Computed values

CsH2PO4 in #4, holes in the valence band | HSE06 + spin-orbit coupling (remark: The holes are so heavy that they may hop rather than move in bands, which the calculation assumes) | highest power factor over relaxation time (300 K): 8.1 ×10¹⁰ W/(m K² s) | highest power factor over relaxation time (600 K): 10 ×10¹⁰ W/(m K² s) | highest power factor over relaxation time (900 K): 9.3 ×10¹⁰ W/(m K² s)